Compound & Symmetry & Case & Functional & Remark & Result \\
\hline
Pb2FeBiO6 & C2/m & (010) surface, 11.3 Å film & DFT (PBEsol) & not the ground state & ionization potential 5.34 eV \\
Sc2MnNiO6 & P21/c & - & PBEsol+DMFT & not the ground state & largest lasting moment of a d shell in the paramagnet 2.945 μB; largest instantaneous moment of a d shell 3.132 μB \\
Ga$_2$CuAsSe$_2$ & I$\bar{4}$m2, #119 & - & DFT (r2SCAN) & - & lattice constant a 3.962 Å; lattice constant c 16.94 Å \\
CoMg$_4$(001) surface & C2/c, #15 & 3.9 Å film & rMS-RPBEl & - & density of states within about 0.2 eV of the Fermi level 0.637 states/eV per atom; spin polarisation near the Fermi level -15.76 %; largest spin moment on one atom 1.470 μB \\
Nb2PtAl3 & P63/mmc & - & DFT (PBEsol) & - & volume 15.4 Å³ per atom \\
Hf2TiNbSi8 & C222 & Sc substituting for Hf, 1 in 8 & DFT (r2SCAN) & - & substitution energy 0.44 eV \\
half-Heusler IrTiAs & - & - & DFT (PBEsol) & - & volume 16.9 Å³ per atom \\
USb2 & P4/nmm & Si substituting for Sb (5-fold site), 1 in 16 & DFT (r2SCAN) & doubtful: the cells may be in different spin or electronic states, so their differences needn't come from the stated change & density of states within about 0.4 eV of the Fermi level 0.924 states/eV per atom \\
SrLaIn & P63/mmc & (10-10) surface, 9.7 Å film & r2SCAN+SOC & - & surface energy 1.04 J/m² \\
HgCd$_2$O$_3$(010) surface & Imm2, #44 & 16.2 Å film & HISS+SOC & - & ionization potential 6.80 eV \\
GaNiRuMg & F$\bar{4}$3m, #216 & - & optB86b-vdW & - & density of states within about 0.2 eV of the Fermi level 0.411 states/eV per atom; mean Fermi velocity 5.414 10⁵ m/s \\
Al$_5$ZnSc$_6$ & Cmmm, #65 & - & DFT (r2SCAN) & - & formation energy -0.49 eV per atom \\